Calculated properties

Formula, Space group, System, Functional, Remark, Result
BaInGe, P3m1, "(11-20) surface, 6.8 Å film", r2SCAN, -, E_vac − EF 3.19 eV
SnZn8Mg3, P3m1, "neutral antisite Sn on the Mg sublattice (next to 3 Mg, 1 Sn and 12 Zn), 36-atom cell", r²SCAN+D3(BJ), -, "near-Fermi-level density of states (DOS, window half-width ≈ 0.4 eV) 0.276 states/eV per atom"
Cd3Zn2Se2Te3, Imm2, "(010) surface, 8.7 Å film", r2SCAN, -, surface energy γ 0.29 J m⁻²
Al2Zn9Y3, C2/m, "neutral antisite Y on the Al sublattice, 28-atom cell", r2SCAN, -, "near-Fermi-level density of states (DOS, window half-width ≈ 0.4 eV) 0.429 states/eV per atom"
Au2MgF8, C2/m, "two-dimensional (2D) nanosheet, 2 layers", vdW-DF3-opt2, -, ionization potential (IP) 8.32 eV
Ir4La3P4, Immm, -, TM, -, "near-Fermi-level density of states (DOS, window half-width ≈ 0.4 eV) 0.403 states/eV per atom"
RuSn, Pm-3m, "neutral H interstitial, 32-atom cell", rVV10, "doubtful: the moment doesn't fit the electron count, so bands are partly filled on this k-mesh", computed energy separation between the highest filled and lowest empty states 0.000 eV
ordered BiSbS0.5Te2.5, P-1, "Hf atom occupying a Sb lattice site, 1 in 6", LDA, -, computed largest spacing between adjacent energy levels near the Fermi level 0.330 eV; computed energy separation between the highest filled and lowest empty states 0.000 eV
ordered Sc0.375In0.25Al0.375N, P3m1, "neutral N vacancy (next to 3 Al and 1 In), 48-atom cell", HSE06, -, computed largest spacing between adjacent energy levels near the Fermi level 1.846 eV; computed energy separation between the highest filled and lowest empty states 0.000 eV; cell spin magnetic moment 1 Bohr magnetons; max. atomic spin moment ms 0.051 Bohr magnetons
GeSi5C5Sn, Pm, "P atom occupying a Sn lattice site, 1 in 4", r2SCAN, -, "near-Fermi-level density of states (DOS, window half-width ≈ 0.4 eV) 0.094 states/eV per atom"
SnAg(110), I4/m, 15.0 Å film, r2SCAN, -, E_vac − EF 4.29 eV
MoPtNi2, I4/mmm, "(100) surface, 5.6 Å film", r2SCAN, -, E_vac − EF 4.79 eV